compound	space group	system	functional	remark	surface energy [J/m2]
P2O5	Fdd2	(110) surface	DFT-r2SCAN	-	0.94
beta-plumbic oxide(110) surface	P42/mnm	-	r²SCAN+rVV10	-	1.01
Pa4Ge3(211) surface	I-43d	-	DFT-PBEsol	-	1.63
PbGe51(3-2-12) surface	R3	-	DFT-r2SCAN	may be polar	1.12
TlLa7GaAl7O24(10-14) surface	R3	-	DFT-r2SCAN	-	1.47
Al13AsP10Se3(11-20) surface	P3	-	r²SCAN+rVV10	-	0.98
Co3Si(010) surface	Pmmm	-	DFT-r2SCAN	-	2.52
Na8UO6(2-1-13) surface	R-3	-	DFT-r2SCAN	-	0.33
ordered Mg0.2Zn0.8Te(130) surface	I-4	-	r²SCAN+rVV10	-	0.51
Zn4PS2Br(103) surface	I-4	-	DFT-r2SCAN	-	0.55
FeCo3B4	Pm	(210) surface	DFT-r2SCAN	-	2.22
Ta2NbO3	P4/mmm	(001) surface	DFT-r2SCAN	-	1.80
YHf2ZrN4(10-12) surface	P63/mmc	-	DFT-r2SCAN	-	2.02
Co3Be2Si(10-12) surface	P-3m1	without spin polarization	DFT-r2SCAN	-	2.93
TaNbN2	P63mc	(10-12) surface	DFT-r2SCAN	-	2.84
AgIn(CO3)2	P63/m	(0001) surface	r²SCAN+rVV10	-	0.55
LiCuSnTe2(100) surface	Pnma	-	r²SCAN+rVV10	-	0.33
Y7Ga16Bi(0001) surface	P6/mmm	-	DFT-r2SCAN	-	1.25
V5B6(112) surface	Pmma	-	DFT-r2SCAN	-	3.28
SrMgSbI(01-13) surface	P3m1	-	DFT-r2SCAN	-	0.29
La2Pt6Si(0001) surface	R-3m	-	DFT (LDA)	-	1.19
TiNb2S6(0001) surface	P-3m1	-	DFT (LDA)	-	0.18
YZr2N3	P-3m1	(10-12) surface	DFT-r2SCAN	-	1.45
K2Pt8Ge	Amm2	(010) surface	DFT-PBEsol	-	1.10